DFT results

When a Ge DB backed by three Ge atoms near the Ge(001)/GeO2 interface (z = 1.4 Å into Ge, with z = 0 at interface 2) is calculated with HSE06 (remark: one site in one model; one charge is only metastable; this method failed its lab check on Si and SiC), the +1/0 trap level above the germanium valence band edge is -0.31 eV, the E_C − E_t (+1/0, Ge) is 0.97 eV, the thermodynamic charge-state transition energy (+1/0) measured from the valence band top of amorphous GeO2 is 2.87 eV and the E_CBM(a-GeO2) − ε(+1/0) is 2.32 eV.
When N on O's site in amorphous In-Ga-Zn oxide (In:Ga:Zn = 5:1:3) (at an O site originally bonded to Zn at 2.06 Å, In at 2.09 Å, In at 2.12 Å, In at 2.46 Å, Fermi level at the conduction band minimum, against ½N2 and ½O2) is calculated with HSE06 (remark: a learned potential made the glass; not checked against measurements, and a related check on crystals missed; one site in one model), the E_f (q = +1) is 5.30 eV and the E_f (q = -1) is 4.22 eV.
We ran r2SCAN+rVV10 on calcium-doped Hf0.5Zr0.5O2, monoclinic P21/c polymorph, 3.12% cation-site substitution, 1.56% of O sites vacant as compensation (coherent with the (001) plane of the polar phase at +2% biaxial strain, in its own most stable orientation, one SQS supercell (Zr16Hf15CaO63)) and found that its average AIM (Bader) charge of Ca is 1.57 e, its average AIM (Bader) charge of Hf is 2.72 e, its average AIM (Bader) charge of Zr is 2.68 e and its average AIM (Bader) charge of O is -1.35 e.
We ran transition-state theory on r2SCAN+rVV10 on tetrakis(dimethylamido)hafnium adsorbed on Ru(0001), with a quarter layer of O in hcp hollows (2×2) (1.01 nm² cell, gas at 10 Pa) (remark: not checked against measurements; crowded by its periodic images) and found that its log10 θ_eq of the intact molecule at 250 °C, neglecting reactions is 0.0.
When HF-mediated Al–O bond scission in [Al(OH)3–OSi(OH)3]⁻ (Al silicate cluster model) in water (with 3 extra explicit water molecules and 1 M etchant, route where the new group first attaches to the metal) is calculated with ωB97M-V/SMD//B3LYP-D4 (remark: this method missed its lab check; the metal has fewer neighbors than in many solids, so may react far more easily than its film; the metal may hold too few waters; ωB97M-V's barriers on metals are below measured ones; forms with a further bridge, which can be much lower, were left out), the electronic part (gas phase) of the Gibbs activation barrier at 25 °C is 74.3 kJ mol⁻¹, the implicit-solvent correction to the activation free energy at 25 °C is -5.1 kJ mol⁻¹, the zero-point component ΔE_ZPE of the Gibbs activation energy at 25 °C is -8.8 kJ mol⁻¹, the thermal enthalpy term in the activation free energy at 25 °C is -6.2 kJ mol⁻¹ and the contribution of the entropy of activation to ΔG‡ at 25 °C (−TΔS‡) is 13.5 kJ mol⁻¹.
We ran r2SCAN ΔSCF on r2SCAN+rVV10 geometries on an O atom (in CO; bonded to C) of reacted COS (split into CO (on Cu) and S (on Cu)) on bare Cu(111) (coverage 1.14 per nm²) (remark: its lab check passed, but had no case like this; other products may be lower) and found that its O 1s binding energy (referenced to the Fermi level, calibrated to one measured line) is 531.41 eV.
When Mo((CH3)3CN)2(N(CH3)2)2 adsorbed on Mo(110) precovered with 11.4 Si per nm² (1.75 nm² cell) is calculated with RPBE//rev-vdW-DF2 (remark: the same calculation in rev-vdW-DF2 missed its lab check on clean surfaces; the surface itself rearranges), the ΔE_ads (negative for stable adsorption) is 1.02 eV and the coverage-induced change in adsorption energy from the clean surface (positive if weaker) is 1.45 eV.
We ran HSE06 on tantalum replacing hafnium (Ta_Hf) in triclinic ordered Hf0.5Zr0.5O2 in P-1, #2 (chemically ordered alloy) (remark: this method missed its lab check) and found that its most positive stable charge is 1 e and its lowest stable defect charge state is -1 e.
We ran transition-state theory on r2SCAN-D4//PBE0-D3(BJ) on the gas-phase reaction ZnMe(vinyl) → ZnHMe + C2H2 (remark: not checked against measurements) and found that its log10 of the first-order rate coefficient at the high-pressure limit, in s⁻¹, at 200 °C is -11.4, its log10 of the first-order rate coefficient at the high-pressure limit, in s⁻¹, at 300 °C is -7.1 and its log10 of the first-order rate coefficient at the high-pressure limit, in s⁻¹, at 400 °C is -4.0.
When an O atom (bonded to 2 In and 1 Ga; to 2 In, 1 Ga and 1 Zn without the defect; 2.38 Å from the defect) at an O vacancy holding one H (charge +1; as H on metal; the missing O was bonded to 3 In and 1 Zn; nearest metals Zn at 1.8 Å, In at 2.1 Å, In at 2.4 Å, In at 2.5 Å and Ga at 3.6 Å) in amorphous InGaZnO4 (a-InGaZnO4) is calculated with HSE06 on r2SCAN geometries (remark: such values missed their lab check; a learned potential made the glass), the nuclear quadrupole coupling constant C_Q of ¹⁷O is 4.53 MHz.
When tin replacing cerium (Sn_Ce) in fluorite CeO2 is calculated with HSE06 (remark: this charge state isn't settled), the closest tin–oxygen distance, charge state +4 is 2.01 angstrom, the tin displacement from the lattice site in the +4 charge state is 0.59 angstrom, the closest tin–oxygen distance, charge state +3 is 2.07 angstrom, the tin displacement from the lattice site in the +3 charge state is 0.45 angstrom, the closest tin–oxygen distance, charge state +2 is 2.09 angstrom and the tin displacement from the lattice site in the +2 charge state is 0.36 angstrom.
When an O atom (neighbours Ga at 1.86 Å (which has 4 O), Ga at 1.87 Å (5 O), Ga at 1.90 Å (4 O); 2.49 Å from the defect) at an O vacancy holding one H (charge +1; as H on metal; the missing O was bonded to 3 Ga; nearest metals Ga at 1.8 Å, Ga at 2.2 Å, Ga at 2.3 Å, Ga at 2.8 Å and Ga at 3.4 Å) in amorphous indium-gallium oxide (1:5 In:Ga) is calculated with r²SCAN (remark: not checked against measurements; a learned potential made the glass; without the cell's charged background, about 0.2 eV higher per unit of positive charge; with the core hole its sign may differ), the initial-state O 1s core-level shift (CLS) from the mean O binding energy in the defect-free film is 0.32 eV and the initial-state oxygen 1s core-electron binding energy minus that of the same atom without the defect is 0.45 eV.
We ran r2SCAN on r2SCAN+rVV10 geometries on intact adsorbed SiMe2(NMe2)2 on bare NiAl (110) substrate (at a coverage of 1.08/nm²) and found that its electron work function (EWF) with adsorbate is 2.77 eV.
When germanium replacing selenium (Ge_Se) in 2H-WSe2 is calculated with DD-RSH-CAM, the closest germanium–tungsten distance, charge state 0 is 2.47 angstrom, the germanium displacement from the lattice site in the 0 charge state is 0.22 angstrom, the closest germanium–tungsten distance, charge state -1 is 2.53 angstrom, the germanium displacement from the lattice site in the -1 charge state is 0.02 angstrom, the closest germanium–tungsten distance, charge state -2 is 2.61 angstrom and the germanium displacement from the lattice site in the -2 charge state is 0.17 angstrom.
When N,N-dimethylaniline adsorbed on amorphous HfO2 with 6.7 OH per nm² (1.19 nm² cell, gas at 10 Pa) is calculated with transition-state theory on HSE06-D3(BJ)//r2SCAN+rVV10 (remark: not checked against measurements; one patch of a glass that a learned potential made), the log10 θ_eq of the intact molecule at 250 °C, neglecting reactions is -2.7.
We ran PBE0-D3(BJ) on the gas-phase reaction WOBr2 → WOBr + Br (remark: not checked against measurements; a ground state's spin is unsure) and found that its reaction enthalpy at 298 K is 387.5 kJ mol⁻¹ and its ΔrS at 298 K, 1 bar is 133 J/(mol K).
We ran r2SCAN+rVV10 on the band of the antisymmetric Si-H stretch of SiH3 bonded to Ge (2 modes per cell) at the reacting site after the step SiH4(g) → SiH3* + H* (at neighbouring atoms of two dimers in one row (bare Ge and bare Ge)) on clean Si(001)-2×1 (2.4 nm² cell) (remark: the product may have lower forms) and found that its d_avg of the bonds involved in the stretching mode is 1.483 angstrom and its Cartesian interatomic force constant along the bond is 16.9 eV/Å².
When a Ti atom (bonded to 4 Cl, and to O of the surface) of intact adsorbed TiCl4 on amorphous Al2O3 with a surface fluorine density of 7.2 nm⁻² (at a coverage of 0.90/nm²) is calculated with r2SCAN ΔSCF on r2SCAN+rVV10 geometries (remark: its lab check passed, but had no case like this; one small patch, and a learned potential made the glass; the surface is metastable, as it has a lower form; partly dissociated, with a bond stretched by over 18%; its calibration, in a metal, may not carry over; a bond of the surface opens; less sure, as electrons probably drifted into a level that the hole pulls down; less sure for a transition metal in a compound), the binding energy E_b of the titanium 2p3/2 level with respect to the vacuum level of the surface without adsorbates (calibrated to one measured line) is 464.27 eV.
When a vacancy of O in alpha-quartz SiO2 in P3221 (charge -1, spin 1/2, about C1 symmetry, nucleus: O with 2 Si at 1.61 Å, 3.88 Å from the atom with the most spin) is calculated with HSE06 (remark: a lower, rearranged state exists), the ¹⁷O A_iso is -5.04 MHz, the oxygen-17 anisotropic hyperfine constant b, defined by A∥ = a + 2b is -0.46 MHz, the C_Q(¹⁷O) is -5.56 MHz, the η is 0.16, the site spin magnetisation (Voronoi-cell integration) is 0.013 electrons and the s-orbital spin population in the atom's PAW sphere is 0.001 electrons.
When interstitial H in cubic Y2O3 in Ia-3 (in its lowest form at each charge) is calculated with r²SCAN (remark: not checked against measurements), the relaxation volume ΔV_rel of the -1 charge state, Fermi energy at the valence band edge is 3.5 Å³, the relaxation volume for q = -1, E_F at the CBM is -0.8 Å³, the rate of change of the formation energy with equibiaxial tensile strain in (001), charge -1, Fermi level at the top of the valence band is -33 meV/%, the minimum ∂E_form/∂ε over orientations, uniaxial tension along [110] with lateral relaxation, charge state -1, Fermi level at E_v is -20 meV/% and the max. dE_f/dε over orientations (uniaxial stress ∥ [110], tensile ε > 0, q = -1, E_F = E_VBM) is -6 meV/%.
When SiH4(a) → SiH3(a) + H(a) on Si-terminated t-MoSi2(112) predosed to a coverage of 12.1 O atoms/nm² (1.24 nm² of surface per periodic cell) is calculated with optB88-vdW//rev-vdW-DF2 (remark: not checked against measurements; the surface itself rearranges; the layer has a lower arrangement that the search missed; may include a further rebuilding of the surface), the reaction energy at infinite separation of the adsorbed species is 0.23 eV.
We ran HSE06 + Boltzmann transport with a constant relaxation time on A15 Mo3Os in Pm-3n (r2SCAN structure) (remark: the same calculation in r2SCAN missed its lab check on Hall coefficients for a constant mean free path; the mean Hall coefficient's sign depends on the scattering that is assumed) and found that its ordinary low-field Hall coefficient R_H at 295 K (negative for electrons) is 0.925 ×10⁻¹⁰ m³/C.
We ran PBEsol on polar orthorhombic (Pca21) HfO2 with Si on 6.25% of the cation sites (fully relaxed Hf30Si2O64 supercell, one special quasi-random structure) (remark: not checked against measurements; uncertain, as one strain is very soft) and found that its B_H is 189 GPa and its shear modulus G (VRH) is 87 GPa.
When the reaction SiMe3(NMe2) → C5H14NSi* + H* (by C-H scission; SiMe3(NMe2) = (dimethylamino)trimethylsilane) on bare WC(0001), ending in W (cell footprint 0.88 nm²) is calculated with r2SCAN+rVV10, the Bader partial charge on the reacting W atom in the transition-state structure is 0.95 e, the Bader partial charge on the reacting C atom in the transition-state structure is -1.05 e and the Bader partial charge on the reacting H atom in the transition-state structure is -0.14 e.